intermetallic NpPdBi (F-43m)
functional: HSE06
calculated energy band gap: 0.27 eV

C24H16Au2N8Pt (P-1)
functional: r2SCAN+rVV10
calculated energy band gap: 1.86 eV

silver bismuth fluoride (Ag7BiF12) (R-3)
functional: HSE06
calculated energy band gap: 0.00 eV

potassium thallium zinc bromide (KTlZnBr4) (P21/m)
functional: HSE06
calculated energy band gap: 4.76 eV

cesium vanadium selenide (Cs4V2Se7) (C2/m)
functional: HSE06
calculated energy band gap: 1.45 eV

double perovskite Rb2NaInF6
functional: r²SCAN
calculated energy band gap: 6.46 eV

ZrOS (P213)
functional: GW (G0W0 from r2SCAN)
calculated energy band gap: 3.81 eV

rubidium platinum protactinium telluride (RbPtPaTe3) (Cmcm)
functional: HSE06
calculated energy band gap: 0.95 eV

Cs3(B12H12)At (R-3m)
functional: HSE06
calculated energy band gap: 5.15 eV

potassium silver copper fluoride (K3AgCu2F9) (P-3m1)
functional: HSE06
calculated energy band gap: 0.51 eV

SrAg2PbCl6 (R-3)
functional: HSE06
calculated energy band gap: 4.50 eV

(NH4)3KCu2Cl8·4H2O (P-4)
functional: HSE06
calculated energy band gap: 3.50 eV